* amorphous SiO2 surface carrying 4.1 × 10¹⁴ OH/cm², band of the symmetric C-H stretch of CH3 bonded to Si (2 modes per cell) at the reacting site after the step O-H* + SiMe3Cl → O-SiMe2Cl* + CH4, 1.5 nm² cell: rev-vdW-DF2 (remark: not checked against measurements; one small patch, and a learned potential made the glass; the product may have lower forms) IR intensity per cell with the field normal to the surface 0.3 km/mol